P-doped amorphous SiO2 (PSG) with eight Si atoms for every P atom (simulation cell Si32P4O74), one Ar atom, at one cell's bottleneck, in a ring of 9 Si, 1 P and 10 O atoms, centred 2.23 Å from the nearest atom of the undisturbed glass, closest contact Ar to O 2.70 Å by transition-state theory on r²SCAN+rVV10 (remark: not checked against measurements; the glass is a bond-switching model; uncertain by an order of magnitude or more; a real film may be far more permeable) -> log10 of the permeability in mol/(m s Pa) (that cell's, dilute gas, 25 °C) -31.9, log10 of the permeability in mol/(m s Pa) (that cell's, dilute gas, 200 °C) -25.3, log10 of the permeability in mol/(m s Pa) (that cell's, dilute gas, 400 °C) -22.0, log10 of the permeability in mol/(m s Pa) (that cell's, dilute gas, 900 °C) -18.5
gaseous AlMe2(OSiMe3)⁻, doublet, anion of: dimethyl(trimethylsiloxo)aluminium by ωB97X-D3(BJ) (remark: the ion is at best metastable) -> Hirshfeld spin population on the trimethylsiloxo ligand 0.08
CO on Mo(111) by optB88-vdW//rev-vdW-DF2 (remark: the same calculation in rev-vdW-DF2 missed its lab check on binding energies) -> harmonic free energy of adsorption at 10 Pa (200 °C) -0.75 eV, harmonic free energy of adsorption at 10 Pa (300 °C) -0.51 eV, harmonic free energy of adsorption at 10 Pa (400 °C) -0.27 eV
InGaZnO4 (P2/m), Si substituting for Ga (Si(Ga)), Ga and Zn ordered in rows, charge +1, Cs symmetry, local vibrational mode: the highest of 4, mainly a stretch of O-Si by RPBE at r²SCAN's lattice (remark: its lab check passed, but had no case like this) -> harmonic wavenumber 882 cm-1
amorphous In-Ga-Zn oxide (In:Ga:Zn = 4:2:3), O atom (bonded to 2 In, 1 Ga and 1 Zn; 3.25 Å from the defect) at an O vacancy holding one H (charge -1; as H on metal; the missing O was bonded to 1 In, 1 Ga and 2 Zn; nearest metals Zn at 1.6 Å, In at 2.0 Å, In at 2.2 Å, Zn at 2.3 Å and Ga at 3.0 Å) by r2SCAN (remark: not checked against measurements; a learned potential made the glass; it may ionize in a larger cell; metals trap two of the electrons, and in HSE06 such forms are almost never as stable as charge +1; without the cell's charged background, about 0.2 eV higher per unit of positive charge; with the core hole its sign may differ) -> initial-state O 1s binding-energy shift (relative to its element's mean in the defect-free film) 0.46 eV, initial-state O 1s binding-energy shift (relative to the same atom without the defect) -0.20 eV
layered hexagonal (held flat) GaN with B on 4.17% of the cation sites, stress-free, one quasi-random Ga46B2N48 cell by LDA (remark: not checked against measurements) -> energy relative to the wurtzite phase 474.3 meV per formula unit
the reaction AlH(CH3)Cl* → Al(CH3)Cl* + H* on Al-terminated θ-CuAl2(001) by rev-vdW-DF2 -> Al-H distance in the transition state (breaking bond) 2.33 Å, magnitude of the transition state's imaginary frequency (rigid slab) 135 cm-1, net Bader charge on the adsorbate in the transition state -1.04 e, zero-point correction to the forward barrier -0.06 eV
bixbyite Dy2O3, Si interstitial (Si(i)) by r2SCAN -> distance from the Si atom to its nearest neighbour, O (charge +4) 1.64 Å, distance from the Si atom to its nearest neighbour, O (charge +2) 1.73 Å, distance from the Si atom to its nearest neighbour, O (charge 0) 1.74 Å